With r2SCAN+rVV10, we obtain for Cs$_3$I$_9$P$_2$ (P$\bar{3}$m1) a volume of 39.9 Å³ per atom.